Calculated properties

formula; space group; theory; result
Ca3Ag2Au9; Immm, orthorhombic; r2SCAN; "Bader volume averaged over Ca sites 14.1 Å³; Bader volume averaged over Ag sites 18.3 Å³; Bader volume averaged over Au sites 24.1 Å³"
CsKSiSe3; C2/m, monoclinic; r2SCAN+rVV10; cell volume per atom 33.0 Å³/atom
La2AgGa3; Fmmm, orthorhombic; r2SCAN; "interband part of Im ε(ω) at a photon energy of 3 eV 8.6; interband part of Im ε(ω) at a photon energy of 5 eV 9.0"
Cs2RbScF6; I4/m; r2SCAN; "valence-band hole effective mass within the ab plane 26 m₀; effective mass of holes in the c direction 38 m₀"
C16H18S2; P-1; r2SCAN+rVV10; "NN C–H separation 1.08 Å; smallest carbon–carbon separation d_min 1.39 Å; NN C–S separation 1.76 Å"
Sr2GaSn2; C2/m; r2SCAN; "400–700 nm absorption cross section per volume of a sphere in water in the small-particle limit 12 μm²/μm³; 700–1350 nm absorption cross section per volume of a sphere in water in the small-particle limit 4.9 μm²/μm³"
BaLa5In4; P4/mmm, tetragonal; r2SCAN; "reflectance at 450 nm 56 %; reflectance at 550 nm 58 %; reflectance at 633 nm 57 %; reflectance at 650 nm 58 %"
Ti4Nb3Al9; P4/mmm, tetragonal; r2SCAN; cell volume per atom 16.2 Å³/atom